Calculated properties

Crystal	System	Functional	Remark	Result
splitting of adsorbed CO into adsorbed carbon and oxygen atoms on the molybdenum (110) surface already carrying 8.9 carbon atoms per square nanometer	periodic surface cell of 1.12 square nanometres	harmonic transition-state theory on optB88-vdW//rev-vdW-DF2	the same calculation in rev-vdW-DF2 missed its lab check on clean surfaces' barriers; the surface itself rearranges; the layer rearranges into a higher form than its reference, and a lower one may exist; the layer has a lower arrangement that the search missed; may include a further rebuilding of the surface	log10 of the forward rate coefficient in s⁻¹ at 200 °C 5.3; log10 of the forward rate coefficient in s⁻¹ at 300 °C 6.6; log10 of the forward rate coefficient in s⁻¹ at 400 °C 7.6; log10 k$_b$ (s⁻¹ per site, unit coverages) at 300 °C -8.1
the reaction Ru(OH)* + H* → Ru* + H2O* on Ru(10-11)	-	harmonic transition-state theory on RPBE//rev-vdW-DF2	the saddle is only one stage's, and another may be higher; DFT didn't follow the whole path	log10 of the forward rate coefficient in s⁻¹ per surface site at 200 °C, for unit coverages of the reactants -3.2; log10 of the forward rate coefficient in s⁻¹ per surface site at 300 °C, for unit coverages of the reactants -0.4; log10 of the forward rate coefficient in s⁻¹ per surface site at 400 °C, for unit coverages of the reactants 1.5; log10 k$_b$ (s⁻¹ per site, unit coverages) at 300 °C 9.3